Calculated properties

formula; symmetry; theory; remark; result
triclinic C₁₆H₁₀ZnN₄O₂; P1̄; rVV10; -; computed smallest direct gap 2.402 eV
Fe2Co7; P-62m; PET-OMat-S (machine-learned potential); -; "elastic constant C44 27.13 GPa; Poisson's ratio (Hill average) 0.308; longitudinal speed of sound in a polycrystal 4.853 km/s; transverse speed of sound in a polycrystal 2.558 km/s; elastic Debye temperature 382.4 K"
Hf4Fe3Co; Pmmm; DFT-r2SCAN; doubtful: it includes the strain energy of another functional's geometry; formation energy -0.22 eV/atom
orthorhombic MgAlNO; Pmc2₁; DFT-r2SCAN; -; hole mass (harmonic mean over directions) 1.463 m_e